DFT results

Within r2SCAN ΔSCF on r2SCAN+rVV10 geometries, a surface Hf atom (bonded to 6 O, and to F of the adsorbate; 1.2 Å below the adsorbate-free surface's top heavy atom) beside reacted hexafluoroacetylacetone (enol) (split into C5HF6O2 (on Hf) and H (on O)) on clean (-111) face of HfO2 in the monoclinic phase (at a coverage of 0.76/nm²) (remark: its lab check passed, but had no case like this; other products may be lower; less sure for a transition metal in a compound) is found to have a hafnium 4f7/2 core-electron binding energy shift (ΔCEBE) from the same level in the substrate of 0.27 eV, an initial-state contribution to the Hf 4f7/2 core-level shift relative to the substrate peak of 0.20 eV and a final-state relaxation term in BE(Hf 4f7/2) − BE(substrate Hf 4f7/2) of 0.07 eV.
Within transition-state theory on rev-vdW-DF2//r2SCAN+rVV10, the reaction aniline → NHPh* + H* (by N-H scission) on Ru(0001), with a full layer of H in fcc hollows (1.01 nm² cell, gas at 10 Pa) (remark: this method missed its lab check on sticking probabilities; assumes that the H is carried off) is found to have a log10 of the net rate per site in s⁻¹ at 150 °C, for this reaction in the absence of competing ones of -14.2, a log10 of the net rate per site in s⁻¹ at 250 °C, for this reaction in the absence of competing ones of -11.6, a log10 of the net rate per site in s⁻¹ at 350 °C, for this reaction in the absence of competing ones of -9.8 and a log10 of the net rate per site in s⁻¹ at 450 °C, for this reaction in the absence of competing ones of -8.5.
gaseous GaMe2(NiPr2) was studied in PBE0-D3(BJ), where its permanent electric dipole moment equals 0.22 D, its E(HOMO) equals -5.95 eV, its computed ΔE_HOMO-LUMO equals 5.63 eV, its ZPVE equals 700.3 kJ/mol, its molar entropy under standard conditions of pressure, 298 K equals 515 J/(mol K) and its harmonic ν̃ of the most intense IR band equals 1225 cm-1.
Anti-site disordering in HfSi2 (Cmcm, orthorhombic) (LRO parameter 0.76, ordered = 1, random = 0) was studied in r2SCAN on PBEsol geometries (remark: the lattice partly rebuilt itself on relaxing), where its DOS at E_F equals 0.30 states/(eV atom) and its ΔE per atom with respect to the ideal crystal equals 0.233 eV atom⁻¹.
A C atom (bonded to H and 2 C, and to Ir of the surface; C-C 1.48 to 1.52 Å, C-surface Ir 2.12 Å; one of 3 alike) of intact adsorbed CpH on bare Ir(111) (coverage 0.98 per nm²) was studied in r2SCAN+rVV10, where its C–H bond length equals 1.09 Å and its z − z(top heavy atom of the adsorbate-free surface) equals 2.1 Å.
The etch step (*C)3SiH + O(g) → (*C)3Si• + OH(g) (O• taking H) on H-terminated 4H-SiC(0001) (one H per surface Si atom) (computational cell spanning 0.98 nm² in the surface plane) was studied in r2SCAN+rVV10 (remark: this method missed its lab check on barriers; no saddle was found; on the hexagonally stacked one of this polytype's two terraces; semilocal DFT tends to lower or remove radicals' barriers), where its reaction barrier relative to the initial structure of the pathway equals 0.00 eV.
Within r2SCAN, interstitial F in alpha-quartz SiO2 (P3221) (in its lowest form at each charge) (remark: the supercell may bias an open shell's anisotropy; not checked against measurements) is found to have a dE_f/dε for biaxial strain in the (001) plane, tension positive, q = 0 of -106 meV/%, a strain derivative of the defect formation energy for uniaxial stress along [100] (tensile strain positive), charge state 0, minimum over defect orientations of -91 meV/% and a rate of change of the formation energy with uniaxial-stress tensile strain along [100], q = 0, highest value over orientations of -18 meV/%.
An O atom (bonded to 1 In and 2 Ga; 3.94 Å from the defect) at interstitial H (charge -1; as a hydroxyl; nearest metals Ga at 2.3 Å, In at 2.4 Å, In at 2.4 Å, Zn at 2.5 Å and Ga at 2.5 Å) in a-InGaZnO (In:Ga:Zn = 2:2:1) was studied in r2SCAN (remark: such values missed their lab check; a learned potential made the glass; it may ionize in a larger cell; metals trap two of the electrons, and in HSE06 such forms are almost never as stable as charge +1), where its ¹⁷O quadrupole coupling C_Q (eQV_zz/h) equals 5.70 MHz and its quadrupolar asymmetry equals 0.16.
the pre-reaction complex in the gas-phase reaction of Al(CH3)3 with Si(OH)(CH3)(OSiH3)2 to give Al(OSi(CH3)(OSiH3)2)(CH3)2 and CH4 (singlet; second reactant: a molecular model of a silanol beside a methyl; surface modeled: a low-k organosilicate) was studied in PW6B95-D3(BJ)//ωB97X-D3(BJ) (remark: not checked against measurements), where its enthalpy relative to the separated reactants at 298 K equals -79.4 kJ/mol.
An O atom (bonded to 1 Ga and 3 Zn at 1.88 to 2.07 Å) in amorphous InGaZnO4 of low density (5.53 g/cm³) (defect-free, quenched sample 4) was studied in r2SCAN (remark: such values missed their lab check; a learned potential made the glass), where its ¹⁷O quadrupole coupling C_Q (eQV_zz/h) equals -2.60 MHz and its quadrupolar asymmetry equals 0.74.
a 3-layer stack of BN in Ab Bc Ab stacking (notation starts at the bottom, capitals mark anions, charge added by symmetric dual gating, carriers thermalized at 300 K, structure kept fixed) was studied in r2SCAN+rVV10 (remark: not checked against measurements), where its carrier fraction in layer 1 (counted from the bottom) at 0.3×10¹³ cm⁻² hole doping equals 0.46, its carrier fraction in layer 2 (counted from the bottom) at 0.3×10¹³ cm⁻² hole doping equals 0.09 and its carrier fraction in layer 3 (counted from the bottom) at 0.3×10¹³ cm⁻² hole doping equals 0.46.
Within r2SCAN-D4//ωB97X-D3(BJ), the gas-phase ion-pair formation e⁻ + AlMe(NH2)2 → AlMe(NH2)⁺ + NH2⁻ + e⁻ (remark: not checked against measurements) is found to have a thermochemical reaction threshold ΔE(0 K) of 10.34 eV.
Within ωB97X-D3(BJ), gaseous InH2⁻ (singlet, anion of: indium dihydride) is found to have a harmonic vibrational frequency of mode 1 of 3 (ascending order) of 694 cm-1, a harmonic vibrational frequency of mode 2 of 3 (ascending order) of 1272 cm-1 and a harmonic vibrational frequency of mode 3 of 3 (ascending order) of 1276 cm-1.
Within r2SCAN+rVV10, the reaction Mo(NtBu)2(NMe2)2 → Mo(NtBu)2(NMe2)* + NMe2* (Mo(NtBu)2(NMe2)2 = bis(tert-butylimido)bis(dimethylamido)molybdenum) at a full inhibitor layer of aniline (bound by aniline → C6H6N* + ½ H2; 2.6 per nm²), less one molecule per cell, on clean (110) surface of molybdenum (cell footprint 1.54 nm²) (remark: not checked against measurements; an unconfirmed saddle) is found to have a ΔE_TS (vs. separated reactants) of -0.82 eV, a reaction barrier from the adsorbed state of 0.32 eV and a transition-state energy difference between the inhibited and uninhibited surfaces (inhibited − uninhibited, each at its best site) of 3.83 eV.
a free-standing (11-20) film of 5 cation layers cut from hexagonal (P-3m1) La2O3 (indexed with a = 3.9 Å, b = 3.9 Å, c = 6.1 Å, no adsorbates) was studied in HSE06 on r2SCAN+rVV10 geometries (remark: not checked against measurements; the k-mesh can miss a band edge), where its depth of the bulk conduction band minimum below the mean vacuum level of the two faces equals -0.39 eV.
Within r2SCAN + a Boltzmann size-effect model, Pd2Be (I4/mmm) ((110) top surface, current in that plane and perpendicular to [1-10], single crystal with fully diffuse surfaces) (remark: not checked against measurements; its bulk resistivity comes from a calculation that missed its lab check) is found to have a resistivity at 295 K for a film thickness of 5 nm of 12.7 μΩ-cm, a resistivity at 295 K for a film thickness of 10 nm of 9.25 μΩ-cm and a resistivity at 295 K for a film thickness of 20 nm of 7.16 μΩ-cm.
Within r2SCAN+rVV10, the band of the antisymmetric N-H stretch of hydrogen-bonded NH2 bonded to N (mixed with the N-H stretch of NH bonded to Mo and N; one mode per cell) at the reacting site after the step N-MoF5* + N2H4 → N-MoF4(NHNH2)* + HF (earlier: MoF6 binds at N-H and loses F as HF; one surface proton had also moved) on β-Si3N4(0001) with NH2 and NH coverages of 6.0 and 6.0 nm⁻² (cell covering 1.5 square nanometres) (remark: not checked against measurements; the product may have lower forms) is found to have an IR band intensity per simulation cell (electric field along the surface normal) of 0.3 km/mol.
Within optB88-vdW//r2SCAN+rVV10, tetrakis(dimethylamido)zirconium adsorbed on a full inhibitor layer of acetylacetone (enol) (bound by Hacac → C5H7O2* + ½ H2; 3.4 per nm²), less one molecule per cell, on pristine (100) surface of TiN (cell footprint 1.78 nm²) (remark: not checked against measurements) is found to have an adsorption energy of the intact molecule, negative when bound of -0.90 eV.
Within r2SCAN+rVV10, Cl substituting for Si at the coincidence interface of C54 TiSi2(001) with two sheets of graphene (one solute atom per 0.59 nm², matched at 1:4 surface cells, rotated by 0.1°, graphene strained by -2.8% and -3.4%, with a the shortest axis and c the longest) (remark: not checked against measurements; an idealized interface, with no sites tried inside the graphene) is found to have a ΔE_FS of a substitutional solute, bulk TiSi2 site to TiSi2 fracture surface (negative if bound) of -3.59 eV.
The reaction Si-N + CH3OH → Si-OCH3 + H-N of one molecule with one Si-N bond in hydrogenated amorphous silicon nitride (SiN:H) with 20% H (modelled as Si44N62H26) (mean over 3 typical bonds) was studied in PBE0-D3(BJ) on r2SCAN+rVV10 geometries (remark: barely checked against measurements; the glass is a bond-switching model; probably about 0.2 eV too low, to judge by coupled cluster on molecules; many such bonds gave no path; at some sites the attacked bond doesn't fully break; a higher saddle may lie on the way; at some sites it includes a lasting rearrangement of the glass), where its barrier height ΔE‡ relative to the infinitely separated molecule and glass equals 2.63 eV.
Within LDA, anatase TiO2 co-doped with 2 In on Ti and 2 Cl on O sites per 8 formula units (most stable arrangement identified, cell fully relaxed at 0 GPa) (remark: the same calculation in r2SCAN+rVV10 missed its lab check; the anatase cell is probably only metastable; these methods wrongly put other TiO2 phases below rutile) is found to have an energy relative to rutile of 71.6 meV per formula unit.
Within r2SCAN-D4//ωB97X-D3(BJ), the gas-phase dissociative electron attachment e⁻ + ClO3 → ClO2 + O⁻ (remark: not checked against measurements) is found to have a thermochemical reaction threshold ΔE(0 K) of 0.36 eV.
tr6-CaSi2 (geometry optimized at the r²SCAN level) was studied in PBEsol, where its ⟨v_F⟩ equals 6.49 ×10⁵ m/s.
the β-Ga2O3 twin boundary with twin plane (110) was studied in r2SCAN (remark: not checked against measurements; a lower structure may exist), where its grain boundary energy equals 1.195 J m-2 and its BFV (boundary free volume per unit area) equals 0.04 Å.